Calculated properties

At the DFT-PBE level, the (100) surface of KLaPdO3 (C2/m) (19.6 Å film) shows a surface energy per unit area of 0.50 J/m2.
At the PET-OMat-S (machine-learned potential) level, a (001) slab of RuCo6 (C2/m) (5.5 Å thick film) shows a surface energy per unit area of 2.72 J/m2.
According to PET-OMAD-S (machine-learned potential), a (100) slab of AgCu2Sn2 (C2/m) (7.7 Å thick film) has a surface energy per unit area of 0.74 J/m2.
At the DFT-PBEsol level, the (010) surface of MgCd3S2Se2 (Cm) (10.5 Å film) shows a surface energy per unit area of 0.42 J/m2.